## Ta₃N₅ glass, reaction Ta-N + NH3 → Ta-NH2 + H-N of one molecule with one Ta-N bond, attack at Ta 6-fold coordinated by N, leaving N 3-fold coordinated by Ta at 94° and 172° to the reacting bond, one 2.2 Å bond chosen for low TS and product energies
r2SCAN+rVV10 results
remark: this method missed its lab check on reaction energies; a learned potential made the glass; other bonds change too; the search is unsure in glasses with a metal; the attacked bond doesn't fully break
ΔE_rxn (vs. free molecule + empty glass, negative = favourable): -0.68 eV

## amorphous Ta2O5 with 4.7 OH per nm², N atom (in C8H26HfN4; bonded to H, 2 C and Hf; donating an H bond to O; one of 2 alike) of reacted Hf(NMe2)4 (turned into C8H26HfN4 (with H2 from the slab, on O)), coverage 0.79 per nm²
HSE06 ΔSCF on r2SCAN+rVV10 geometries results
remark: its lab check passed, but had no case like this; one small patch, and a learned potential made the glass; the surface is metastable, as it has a lower form; other products may be lower
N 1s binding energy (referenced to the vacuum level of the adsorbate-free surface, calibrated to one measured line): 404.95 eV